Computed values

As incorporated on the O sublattice (site 3 of 3) in Li3ScB2O6 (P2_1/c, No. 14) (substitution level 1/24) was studied in r²SCAN, where its total spin magnetic moment of the cell equals 1 μB and its largest local magnetic moment (spin contribution) equals 0.248 μB.

Within r²SCAN, Mo incorporated on the vanadium sublattice (site 1 of 4) in V2O3F3 (P1, No. 1) (substitution level 1/12) is found to have a total spin magnetic moment of the cell of 7 μB and a largest local magnetic moment (spin contribution) of 0.772 μB.

Within r2SCAN+rVV10, a neutral vacancy on the Ga sublattice (site 2 of 3) in intermetallic Y2MnNi3Ga4 (P-4m2, No. 115) (cell size N_atoms = 30) (remark: doubtful) is found to have a total spin magnetic moment of the cell of 10.55 μB.

N incorporated on the O sublattice (6-fold site) in sodium magnesium iridium oxide (Na2MgIrO4) (P2/m, No. 10) (N doping level: 6.25%) was studied in HSE06, where its total spin magnetic moment of the cell equals 5 μB and its largest local magnetic moment (spin contribution) equals 0.759 μB.

Within PBEsol+SOC, Ti incorporated on the In sublattice (site 2 of 5) in In5GaAs2Sb4 (Cm, No. 8) (substitution level 1/15) (remark: doubtful: the moment doesn't fit the electron count, so bands are partly filled on this k-mesh) is found to have a total spin magnetic moment of the cell of 0.838 μB, a largest local magnetic moment (spin contribution) of 0.723 μB and a magnitude of the largest atomic orbital magnetic moment of 0.014 μB.

Pd incorporated on the Pt sublattice in rhodium platinum zinc oxide (RhPt2ZnO6) (Cmmm, No. 65) (substitution level 1/6) was studied in vdW-DF-cx (remark: doubtful: the k-mesh, or the interpolation on it, may be too coarse), where its total spin magnetic moment of the cell equals 0.885 μB and its largest local magnetic moment (spin contribution) equals 0.263 μB.

Ni incorporated on the Hg sublattice in velikite (Cu2HgSnS4) (substitution level 1/4) was studied in r²SCAN (remark: doubtful: the moment doesn't fit the electron count, so bands are partly filled on this k-mesh), where its total spin magnetic moment of the cell equals 1.778 μB and its largest local magnetic moment (spin contribution) equals 1.101 μB.

Ge incorporated on the Al sublattice (site 2 of 2) in defect chalcopyrite CdAl2S4 (substitution level 1/10) was studied in PBEsol, where its total spin magnetic moment of the cell equals 0.979 μB and its largest local magnetic moment (spin contribution) equals 0.181 μB.

Within r2SCAN+D3(BJ)-ATM, a neutral Cu interstitial in ZnIrF6 (R-3) (32-atom cell) is found to have a total spin magnetic moment of the cell of 3 μB and a largest local magnetic moment (spin contribution) of 0.521 μB.

Within HSE06, Si incorporated on the P sublattice (site 2 of 2) in Al7P2As3Sb2 (R3m, No. 160) (substitution level 1/8) (remark: doubtful) is found to have a total spin magnetic moment of the cell of 0.000 μB and a largest local magnetic moment (spin contribution) of 0.000 μB.

P substituting for C in PbCO2Cl (C2/m) (1 in 8) was studied in TM, where its total spin magnetic moment of the cell equals 1 μB.

A neutral interstitial F atom in Co2As2O7 (P1, No. 1) (cell size N_atoms = 33) was studied in r²SCAN (remark: not the ground state), where its total spin magnetic moment of the cell equals 19 μB and its largest local magnetic moment (spin contribution) equals 2.806 μB.

Pd incorporated on the Sc sublattice in thortveitite (Sc2Si2O7) (Pd doping level: 25%) was studied in PBEsol+SOC, where its total spin magnetic moment of the cell equals 0.997 μB, its largest local magnetic moment (spin contribution) equals 0.598 μB and its magnitude of the largest atomic orbital magnetic moment equals 0.146 μB.

A neutral I antisite on the Ge site in KGeO6I (P312, No. 149) (cell size N_atoms = 54) was studied in LDA (remark: doubtful: the moment doesn't fit the electron count, so bands are partly filled on this k-mesh), where its total spin magnetic moment of the cell equals 0.677 μB and its largest local magnetic moment (spin contribution) equals 0.056 μB.

Within r²SCAN, a neutral vacancy on the Na sublattice (next to 3 S and 3 Se) in Na2Nb2Se3S (P3m1, No. 156) (cell size N_atoms = 32) (remark: doubtful) is found to have a total spin magnetic moment of the cell of 0.497 μB and a largest local magnetic moment (spin contribution) of 0.055 μB.

A neutral vacancy on the Cd sublattice (site 3 of 3) in Cd3Se2Te (Fdd2, No. 43) (cell size N_atoms = 24) was studied in r²SCAN (remark: doubtful: the moment doesn't fit the electron count, so bands are partly filled on this k-mesh), where its total spin magnetic moment of the cell equals 0.503 μB and its largest local magnetic moment (spin contribution) equals 0.131 μB.

Cd incorporated on the Cu sublattice in Cu2CoGeS4 (I-42m, No. 121) (substitution level 1/8) was studied in r²SCAN (remark: not the ground state), where its total spin magnetic moment of the cell equals 11 μB and its largest local magnetic moment (spin contribution) equals 2.218 μB.

Within PBEsol, Mg substituting for Ti in LiNbO3-type ZnTiO3 (R3c) (25% Mg) is found to have a total spin magnetic moment of the cell of 2 μB and a largest local magnetic moment (spin contribution) of 0.335 μB.

Within HSE06, a neutral N vacancy (site 1 of 8) in In7AlN8 (P3m1) (48-atom cell) (remark: doubtful) is found to have a total spin magnetic moment of the cell of 0.001 μB and a largest local magnetic moment (spin contribution) of 0.001 μB.

Ni incorporated on the vanadium sublattice in magnesium vanadium oxide (MgVO3) (Cmcm, No. 63) (Ni doping level: 25%) was studied in LDA+U (remark: doubtful: the moment doesn't fit the electron count, so bands are partly filled on this k-mesh), where its total spin magnetic moment of the cell equals 4.159 μB and its largest local magnetic moment (spin contribution) equals 1.777 μB.

Within r²SCAN, Mn incorporated on the Si sublattice in tetragonal SiS2 (I-42d, No. 122) (substitution level 1/8) is found to have a total spin magnetic moment of the cell of 3.001 μB and a largest local magnetic moment (spin contribution) of 3.208 μB.

Sb incorporated on the Si sublattice in Gd2Si2O7 (C2/m, No. 12) (substitution level 1/6) was studied in PBEsol, where its total spin magnetic moment of the cell equals 43 μB and its largest local magnetic moment (spin contribution) equals 6.869 μB.

Au substituting for Ir (next to 12 Ir) in CrIr7 (Fm-3m) (1 in 28) was studied in LDA (remark: doubtful), where its total spin magnetic moment of the cell equals 4.19 μB.

Ba substituting for Rb (next to 2 Br and 4 Cl) in Rb4Cl3Br (I4/mmm) (1 in 16) was studied in PBEsol (remark: doubtful), where its total spin magnetic moment of the cell equals 0.250 μB and its largest local magnetic moment (spin contribution) equals 0.047 μB.

P incorporated on the O sublattice (site 1 of 2) in magnesium yttrium hafnium oxide (MgY2HfO6) (R3, No. 146) (substitution level 1/24) was studied in PBEsol, where its total spin magnetic moment of the cell equals 1 μB and its largest local magnetic moment (spin contribution) equals 0.361 μB.

A neutral vacancy on the N sublattice (next to 4 Ga) in ordered Ga0.4Al0.6N (I-4m2, No. 119) (cell size N_atoms = 50) was studied in PBEsol, where its total spin magnetic moment of the cell equals 1 μB and its largest local magnetic moment (spin contribution) equals 0.040 μB.

Within LDA, I incorporated on the S sublattice (site 1 of 3) in wurtz-stannite Cu2ZnSiS4 (I doping level: 12.5%) (remark: doubtful: the moment doesn't fit the electron count, so bands are partly filled on this k-mesh) is found to have a total spin magnetic moment of the cell of 0.846 μB and a largest local magnetic moment (spin contribution) of 0.391 μB.

Pb substituting for In (site 2 of 2) in TlInBr3 (R3) (1 in 6) was studied in AM05 (remark: doubtful: the moment doesn't fit the electron count, so bands are partly filled on this k-mesh), where its total spin magnetic moment of the cell equals 0.556 μB and its largest local magnetic moment (spin contribution) equals 0.136 μB.

Te substituting for Br (site 1 of 2) in SbBrCl3 (P1) (1 in 6) was studied in r2SCAN+D3(BJ), where its total spin magnetic moment of the cell equals 1 μB and its largest local magnetic moment (spin contribution) equals 0.378 μB.

Co incorporated on the W sublattice in 2H-WS2 (P6_3/mmc, No. 194) (substitution level 1/8) was studied in DD-RSH-CAM (remark: doubtful), where its total spin magnetic moment of the cell equals 3 μB.

Cd substituting for Ag in Sr2AgO2Br (R-3m) (1 in 4) was studied in LDA (remark: doubtful: the moment doesn't fit the electron count, so bands are partly filled on this k-mesh), where its total spin magnetic moment of the cell equals 0.836 μB and its largest local magnetic moment (spin contribution) equals 0.120 μB.

Within r²SCAN, Ir incorporated on the Hf sublattice in cubic Hf3N4 (I-43d, No. 220) (substitution level 1/12) is found to have a total spin magnetic moment of the cell of 1 μB and a largest local magnetic moment (spin contribution) of 0.411 μB.